Simulation summary

## orthorhombic Cu3Al (#59), suspended (100)-oriented film, 0.21 nm in thickness,, with the a axis shorter than b, 1 atomic layer, 300 K, current along [010]
PBEsol on rescaled r2SCAN geometries results
remark: not checked against measurements
ballistic conductance per width (Fermi level shifted by -0.2 eV): 4.27 G₀/nm
ballistic conductance per width (Fermi level shifted by -0.1 eV): 3.97 G₀/nm
ballistic conductance per width (Fermi level shifted by +0.1 eV): 3.50 G₀/nm
ballistic conductance per width (Fermi level shifted by +0.2 eV): 3.34 G₀/nm

## gas-phase reaction YI3 → YI2 + I
PBE0-D3(BJ) results
Y-I distance to the leaving ligand in the reactant: 2.796 Å
total Wiberg-Mayer bond order to the leaving ligand: 1.05
relaxed force constant of the bond that breaks: 139 N/m
Bader charge on the leaving ligand in the reactant: -0.66 e
electronic dissociation energy to unrelaxed fragments: 403 kJ/mol

## adsorbed SiClCH3 on Si-terminated tetragonal WSi2(112)
rev-vdW-DF2 results
remark: this method missed its lab check
formation energy (against CH4(g), SiH4(g), HCl(g) and H2(g)): -1.44 eV

## a-InGaZnO (In:Ga:Zn = 1:3:6), O atom (bonded to 2 Ga and 1 Zn; to 3 Ga and 1 Zn without the defect; 2.16 Å from the defect) at an O vacancy (charge +2; the missing O was bonded to 1 Ga and 2 Zn; nearest metals Ga at 1.8 Å, Zn at 2.6 Å, Zn at 3.0 Å, Zn at 3.3 Å and Zn at 3.5 Å)
DFT (r2SCAN) results
remark: such values missed their lab check; a learned potential made the glass; includes a lasting rearrangement of the glass
quadrupole coupling C_Q of ¹⁷O: 3.93 MHz
field-gradient asymmetry η: 0.79

## CaPd2Al3 (P6/mmm), r2SCAN structure
LAK + Boltzmann transport with a constant mean free path results
remark: the same calculation in r2SCAN missed its lab check; a component's sign depends on the scattering that is assumed
ordinary weak-field Hall coefficient at 295 K (negative if electron-like) (field along a): 1.72 ×10⁻¹⁰ m³/C
ordinary weak-field Hall coefficient at 295 K (negative if electron-like) (field along c): -4.50 ×10⁻¹⁰ m³/C
ordinary weak-field Hall coefficient at 295 K (negative if electron-like) (averaged over directions): -0.352 ×10⁻¹⁰ m³/C

## beta-Ga2O3, point defect Co_Ga, octahedral Ga site, neutral, 1e20 defects/cm³
r2SCAN + T-matrix and Boltzmann transport results
remark: this method missed its lab check; the longest shear waves are probably too slow
mean phonon-defect scattering rate (1 THz): 0.060 ns⁻¹

## the aqueous cleavage of the Zr-O bond of Zr(OH)2F-OZr(OH)3 (a cluster model of ZrO2) by F⁻, 3 further explicit waters, etchant at 1 mol/L, a path on which the metal first binds the new group
ωB97M-V/C-PCM//B3LYP-D4 results
remark: this method missed its lab check; the change with temperature is unreliable; the metal has fewer neighbors than in many solids, so may react far more easily than its film; the metal may hold too few waters; ωB97M-V's barriers on metals are below measured ones; forms with a further bridge, which can be much lower, were left out
log10 of the Eyring rate per bond in s⁻¹ (80 °C, 1 mol/L of etchant): 2.6

## non-crystalline SiO2 with 1 mol of OH per 6 mol of Si (simulation cell Si36O75H6), reaction Si-O + HCl → Si-Cl + H-O of one molecule with one Si-O bond, at one 1.61 Å bond picked for a low product, with the attacked Si bonded to 4 O, and the leaving O to 2 Si at an angle of 141° to the bond, with the molecule beside it, before it reacts
r2SCAN+rVV10 results
remark: the glass is a bond-switching model
Bader charge of the attacked Si: 3.26 e
Bader charge of the leaving O: -1.64 e
Bader charge of the molecule's Cl: -0.30 e
Bader charge of the transferred H: 0.30 e

## dissociation of adsorbed ZnCl2 into adsorbed ZnCl and Cl on Zn-precovered Rh(111) (11.9 Zn atoms per nm²), 1.01 nm² cell
rev-vdW-DF2 results
remark: this method missed its lab check on clean surfaces' barriers; the surface itself rearranges
energy of the transition state relative to the gas-phase reactant: -2.88 eV

## second transition state in the aqueous cleavage of the Si-O bond of C8H24O4Si4 (SMILES C[Si]1(C)O[Si](C)(C)O[Si:1](C)(C)[O:2][Si](C)(C)O1, between its mapped atoms) by acid hydrolysis with H3O⁺, 3 further explicit waters, etchant at 1 mol/L, associative path; at this point: Si-O breaks and H transfer
B3LYP-D4/C-PCM results
Si-O distance (bond to the leaving group): 2.208 Å
magnitude of the imaginary frequency: 65 cm-1

## gaseous CH3Br, name: bromomethane
ωB97M-V//ωB97X-D3(BJ) results
vertical ionization energy: 10.39 eV
adiabatic ionization energy: 10.29 eV

## [Fe(C2H3N3)(H2O)5]³⁺ in aqueous solution, octahedral, sextet, ligand bound by 1 ring N, protonated at ring N; ligand, in any protonation state: 1,2,4-triazole
ωB97M-V/SMD//B3LYP-D4 with 12 explicit outer waters results
total intrinsic atomic orbital charge on the outer waters: 0.84 e

## zinc-blende Si0.5Ge0.5, Li_i migration, an ordered alloy, path: the lowest for long-range travel, charge +1
DFT (r2SCAN) results
remark: a rival form or path lies close; not checked against measurements
lowest principal value of the saddle's elastic dipole less the ground state's orientation average (positive if it expands the crystal): -0.4 eV
middle principal value of the saddle's elastic dipole less the ground state's orientation average (positive if it expands the crystal): 2.6 eV
highest principal value of the saddle's elastic dipole less the ground state's orientation average (positive if it expands the crystal): 2.6 eV

## TiO2:Al (rutile, 2 Al_Ti + 1 V_O in 16 f.u.), lowest arrangement found, (110) film strained 50% of the way to the lattice of MoO2, space group Cm, the ideal rutile cell's axes a ≤ b, single domain at 0 K and fixed strain
DFT (LDA) results
remark: the same calculation in r2SCAN+rVV10 missed its lab check; the rutile cell can't hold a distortion that may lower it; for one orientation of the dopants; the cell is polar, so this may be a frozen ferroelectric's response; undoped rutile TiO2 comes out much too soft
lowest principal static permittivity: 53.8
middle principal static permittivity: 135
highest principal static permittivity: 209

## reaction TaCp(CO)4* → Ta(CO)4* + (Cp)* on Si-terminated TaSi2(10-12)
RPBE//rev-vdW-DF2 results
remark: the surface itself rearranges; DFT didn't follow the whole path; the reactant is unbound in this method, so this means little
activation barrier from the adsorbed reactant: 0.99 eV

## amorphous sp²-bonded BN
r2SCAN on r2SCAN+rVV10 cells results
remark: the glass is a bond-switching model
static dielectric constant: 5.74
electronic dielectric constant: 3.69